Calculated properties

At the r2SCAN ΔSCF level, Se on O's site in monoclinic ZrO2 (P21/c) (charge 0, on the O site with 3 Zr at 2.05 to 2.16 Å, atom: Zr with 7 O at 2.05 to 2.32 Å and 1 Se at 3.39 Å, 3.4 Å from the defect) (remark: such values missed their lab check, which had only other elements) shows a Zr 3d core-level shift (CLS) referenced to the ideal bulk crystal of 0.14 eV, a Zr 3d initial-state CLS vs. defect-free bulk of 0.19 eV and a core-hole screening component of the zirconium 3d XPS chemical shift vs. the defect-free crystal of -0.05 eV.
At the HSE06 ΔSCF on r2SCAN geometries level, C on O's site in HfZrO4 (Pc) (polar orthorhombic phase, Hf and Zr in alternate (001) planes, charge -2, on the O site with 2 Hf at 2.12 to 2.24 Å and 2 Zr at 2.15 to 2.26 Å, atom: Zr with 1 C at 2.10 Å and 6 O at 2.11 to 2.32 Å, 2.1 Å from the defect) (remark: such values missed their lab check, which had only other elements) shows a Zr 3d core-level shift (CLS) referenced to the ideal bulk crystal of -1.73 eV.
At the r2SCAN ΔSCF on HSE06 geometries level, a Zr atom (bonded to 1 H at 1.99 Å and 7 O at 2.07 to 2.44 Å; bonded to the added H; 3.6 Å into the orthorhombic Hf0.5Zr0.5O2 from the interface) at interstitial H (charge -1; 3.4 Å into the orthorhombic Hf0.5Zr0.5O2 from the interface) in a stack of interface model of orthorhombic Hf0.5Zr0.5O2(100) on a-SiO2 (remark: atoms' shifts narrowly missed their lab check; one small model of the interface; the alloy is an ordered stand-in) shows a Zr 3d core-level shift (CLS) referenced to the same atom in the defect-free cell of -0.58 eV.
According to HSE06 ΔSCF on r2SCAN geometries, V_{O}-V_{Si} in zircon (O4SiZr) (charge -2, atom: Zr with 7 O at 1.97 to 2.31 Å, 2.4 Å from the defect) (remark: such values missed their lab check, which had only other elements) has a Zr 3d core-level shift (CLS) referenced to the ideal bulk crystal of -0.96 eV.
According to r2SCAN ΔSCF on HSE06 geometries, a Zr atom (bonded to 6 O at 1.99 to 2.61 Å; 2.2 Å from the defect's centre; 0.6 Å into the amorphous ZrO2 from the interface) at an O vacancy (charge +2; 0.3 Å into the amorphous Al2O3 from the interface) in a stack of amorphous ZrO2/amorphous Al2O3 heterostructure (remark: atoms' shifts narrowly missed their lab check; one small model of the interface; includes a wider rearrangement of the stack; atoms move off their sites; the defect has rebonded away from its first site; not converged with the cell's size) has a Zr 3d chemical shift from the average binding energy in the bulk-like region of the amorphous ZrO2 in the absence of the defect of 0.55 eV.